Task: estimate the r2SCAN+rVV10 result for a Cl atom (bonded to Nb, and to Ru of the surface; one of 4 alike) of intact adsorbed NbCl5 on bare RuAl(110) (coverage 1.00 per nm²) (remark: at best metastable, as a reacted form is lower).
Answer: internuclear distance of the chlorine-niobium bond 2.44 Å, adsorbate–surface Cl–Ru bond length 2.39 Å and Δz above the uppermost heavy atom of the adsorbate-free surface 2.5 Å

Q: What does rev-vdW-DF2//r2SCAN+rVV10 give for the etch step *IrO2 + *O → IrO3(g) (the Ir is an adatom, and takes O from the terrace) on O-covered Ir(111) (3.9 O atoms per nm² on the terrace) (1.02 nm² supercell) (remark: not checked against measurements; a higher saddle may lie on the way; its electronic state is in doubt)?
A: The activation energy is 1.03 eV and the barrier for the reverse step, starting from the adsorbed products is 0.16 eV.

Q: What does r2SCAN give for a Zn atom (bonded to 4 O at 1.86 to 2.03 Å) in amorphous phase of In-Ga-Zn-O with 1:1:4 cation stoichiometry (undefected host, quenched structure no. 2) (remark: such values missed their lab check; a learned potential made the glass)?
A: The ⁶⁷Zn C_Q is -22.4 MHz and the quadrupolar asymmetry parameter ηQ is 0.66.

Task: estimate the r2SCAN on HSE06 geometries result for a pair made of a germanium substitutional and a hydrogen interstitial in silicon (Si) (charge 0, spin 1/2, about C3v symmetry, nucleus: Si with 1 H at 1.58 Å and 3 Si at 2.32 Å, 3.29 Å from the atom with the most spin) (remark: this charge is never the stable one; probably depends on the cell's size).
Answer: Voronoi spin population of the atom 0.131 electrons

Q: What does rev-vdW-DF2 give for SiHF* → SiF* + H* on W(110) (remark: this method missed its lab check)?
A: The activation barrier relative to the adsorbed reactant is 0.03 eV.

Q: What does HSE06 on r2SCAN+rVV10 geometries give for a 5-layer stack of MoS2 in AbA CaC BcB CbC BcB stacking (sites lettered from the bottom, anions in capitals) (remark: not checked against measurements)?
A: The computed energy gap is 1.51 eV.

Task: estimate the rev-vdW-DF2 result for the reaction CHCHCHCCO* → CHCHCH* + CCO* on Cu(111) (remark: this method missed its lab check).
Answer: activation barrier relative to the adsorbed reactant 0.82 eV

Q: What does HISS give for the N_O defect in a-In-Zn-O (In/Zn = 5/1) (in place of an O atom that had two Zn neighbors at 1.87 and 1.91 Å and one In neighbor at 2.03 Å) (remark: a learned potential made the glass; not checked against measurements, and a related check on crystals missed; a single hole may be bound too weakly; one site in one model)?
A: The effective U parameter (correlation energy) is 0.48 eV.

Q: What does LC-ωPBE-D3(BJ)/SMD//B3LYP-D4 with no outer waters give for the substitution of C₂H₃O₂⁻ for H₂O in aqueous [Au(H₂O)₄]³⁺ to form [Au(C₂H₄O₂)(OH)(H₂O)₂]²⁺ (ligand, in any protonation state: acetate) (remark: the same calculation in ωB97M-V/SMD missed its lab check; the method's mean absolute error on like measurements is 8.8 log units)?
A: The lg K for complex formation at 25 °C is 27.2.

Task: estimate the r2SCAN result for Ni on Al's site in CuAl (C2/m) (the 2d Al site, cell with β = 125°) (remark: not checked against measurements).
Answer: formation energy relative to the most stable Ni site in the extreme Cu-rich limit, where a native defect has zero formation energy 0.71 eV, formation energy relative to the most stable Ni site in the extreme Al-rich limit, where a native defect has zero formation energy 1.61 eV and formation energy relative to the most stable Ni site, at the midpoint of the chemical potential range 1.16 eV

Q: What does HSE06 on r2SCAN+rVV10 geometries give for indium-doped HfO₂ in the polar Pca2_1 phase, In on 6.25% of cation sites with compensating V_O on 1.56% of O sites (stress-free, one Hf₃₀In₂O₆₃ SQS, most favourable unconstrained ferroelectric reversal path identified in a cell of 32 f.u.)?
A: The computed energy gap (at the transition state) is 5.35 eV.

Q: What does PBEsol give for rutile-type TiO₂ with 2 In on the Ti sublattice and 2 Cl on the O sublattice per 8-formula-unit cell (lowest arrangement found, stress-free, space group Imma, the ideal rutile cell's axes a ≤ b, single domain at 0 K and fixed strain) (remark: the same calculation in r2SCAN+rVV10 missed its lab check; undoped rutile TiO2 comes out much too soft)?
A: The minimum eigenvalue of the total (electronic + ionic) dielectric tensor is 36.2, the second-largest principal static dielectric constant is 51.2 and the highest principal value of the static permittivity tensor is 372.

Task: estimate the LAK on r2SCAN geometries result for an O atom (bonded to 2 In and 2 Ga; to 3 In and 1 Ga without the defect; 3.23 Å from the defect) at interstitial H (charge -1; as a hydroxyl; nearest metals Ga at 2.4 Å, Zn at 2.6 Å, Ga at 2.6 Å, Ga at 2.6 Å and In at 2.9 Å) in amorphous phase of In-Ga-Zn-O with 2:1:1 cation stoichiometry (remark: such values missed their lab check; a learned potential made the glass; the structure isn't a minimum in HSE06; metals trap two of the electrons, and in HSE06 such forms are almost never as stable as charge +1; includes a lasting rearrangement of the glass).
Answer: ¹⁷O quadrupole coupling constant (C_Q) -2.84 MHz

Q: What does rev-vdW-DF2 on r2SCAN+rVV10 geometries give for one Ta atom on defect-free freestanding single-layer 1H-MoTe₂ (remark: the same calculation in r2SCAN+rVV10 missed its lab check; the top is a crossing of two electronic states)?
A: The penetration transition-state energy vs. free atom is -1.96 eV.

Q: What does HSE06 on r2SCAN geometries give for an O atom (bonded to 3 In and 1 Zn; to 2 In and 1 Zn without the defect; 2.47 Å from the defect) at interstitial H (charge -1; as a hydroxyl; nearest metals Zn at 2.6 Å, In at 2.7 Å, In at 2.8 Å, Zn at 2.9 Å and In at 3.1 Å) in amorphous ternary oxide containing indium and zinc in a mole ratio of 2 to 1 (remark: such values missed their lab check; a learned potential made the glass; it may ionize in a larger cell; metals trap two of the electrons, and in HSE06 such forms are almost never as stable as charge +1)?
A: The ¹⁷O quadrupole coupling constant (C_Q) is 4.04 MHz.

Task: estimate the PBEsol on r2SCAN geometries result for a copper atom occupying a nitrogen lattice site in tantalum nitride (TaN) (#187) (remark: not checked against measurements; may not be converged with the cell's size).
Answer: defect formation energy of dissolved Cu, chemical potentials set by bulk Cu and N₂ 8.81 eV